Within PBEsol, SnGe2SiO8 (No. 10) is found to have a transverse acoustic velocity vT in polycrystalline form of 4.619 km/s and a θD from elastic constants of 717.8 K.

Within SevenNet-l3i5 (machine-learned potential), Ta4Nb4Cr12Co3Ni (No. 12) is found to have a transverse acoustic velocity vT in polycrystalline form of 2.517 km/s and a θD from elastic constants of 353.2 K.

Within SevenNet-0 (machine-learned potential), Zr4CoNi3Ge4 (No. 121) is found to have a transverse acoustic velocity vT in polycrystalline form of 2.157 km/s and a θD from elastic constants of 288.6 K.

Ti4Au4Al3In (No. 44) was studied in SevenNet-0 (machine-learned potential), where its transverse acoustic velocity vT in polycrystalline form equals 1.726 km/s and its θD from elastic constants equals 226.6 K.

Within PET-OMat-S (machine-learned potential), Al4Te3S3 (Cm) is found to have a transverse acoustic velocity vT in polycrystalline form of 2.305 km/s and a θD from elastic constants of 248.3 K.

Within PET-OMat-S (machine-learned potential), Nb4Cr2RuPd (No. 6) is found to have a transverse acoustic velocity vT in polycrystalline form of 3.078 km/s and a θD from elastic constants of 408.3 K.

Zr2ScPt3Zn3 (No. 38) was studied in r2SCAN, where its transverse acoustic velocity vT in polycrystalline form equals 1.970 km/s and its θD from elastic constants equals 255.5 K.

Within PBEsol, Co4P4Te3Se (No. 7) is found to have a transverse acoustic velocity vT in polycrystalline form of 3.717 km/s and a θD from elastic constants of 487.1 K.

PdNi6 (No. 166) was studied in PBEsol, where its transverse acoustic velocity vT in polycrystalline form equals 3.196 km/s and its θD from elastic constants equals 476.3 K.

Within MACE-MPA-0 (machine-learned potential), Ba3SrCu4O8 (No. 8) is found to have a transverse acoustic velocity vT in polycrystalline form of 2.551 km/s and a θD from elastic constants of 333.8 K.

Ba2ThCu2Se5 (No. 12) was studied in PBEsol, where its transverse acoustic velocity vT in polycrystalline form equals 1.985 km/s and its θD from elastic constants equals 223.3 K.

Within PBEsol, In2GaAlP2As2 (No. 5) is found to have a transverse acoustic velocity vT in polycrystalline form of 2.793 km/s and a θD from elastic constants of 321.3 K.

Cd8Zn2S2Te5Se3 (C2) was studied in PET-MAD-S 1.6 (machine-learned potential), where its transverse acoustic velocity vT in polycrystalline form equals 1.729 km/s and its θD from elastic constants equals 186.4 K.

PdPt2Ni5 (Cmmm) was studied in EAM (force field), where its transverse acoustic velocity vT in polycrystalline form equals 2.042 km/s and its θD from elastic constants equals 298.4 K.

Ag2Ga2GeO6 (No. 12) was studied in PBEsol, where its transverse acoustic velocity vT in polycrystalline form equals 2.435 km/s and its θD from elastic constants equals 350.2 K.

Within r2SCAN, RaBiO2I (No. 63) is found to have a transverse acoustic velocity vT in polycrystalline form of 1.524 km/s and a θD from elastic constants of 168.7 K.